Computed values

- Cl6 Cu1 In1 K1 in C2, #5: r²SCAN+rVV10 m(Cu) 0.60 Bohr magnetons
- CmClF2 in Cmcm, #63: r2SCAN site-projected magnetic moment of curium 6.50 Bohr magnetons
- Ni1 Pt5 in C2/m, #12: r2SCAN m(Ni) 1.25 Bohr magnetons
- Mn4Co3 in R-3: r2SCAN m(Co) 1.38 Bohr magnetons
- Mn1 Sb1 Ti1 in Pnma, #62: r2SCAN m(Ti) -1.19 Bohr magnetons, m(Mn) 3.46 Bohr magnetons
- Fe2AlSi in Fm-3m: r2SCAN m(Fe) 0.20 Bohr magnetons
- Co1 Fe1 Hf2 in Fm-3m, #225: r2SCAN m(Hf) -0.28 Bohr magnetons, m(Fe) 1.20 Bohr magnetons, m(Co) 1.26 Bohr magnetons
- Li6CuB4O10 in P-1: r²SCAN+U m(Cu) 0.71 Bohr magnetons